Computed values

crystal, functional, activation entropy at 298 K and 1 bar relative to the separated reactants on the singlet surface [J/(mol K)], ΔE_ZPE (singlet TS minus separated reactants) [kJ mol⁻¹]
gas-phase conversion of SiH₂Cl₂ to SiHCl₂OCH₂CH₃ via protonolysis by CH₃CH₂OH with release of H₂, ωB97X-D3(BJ), -171.4, -5.1
the gas-phase ligand exchange Al(CH3)2Cl + GeH4 → AlH(CH3)Cl + GeH3CH3, ωB97X-D3(BJ), -159.7, 10.4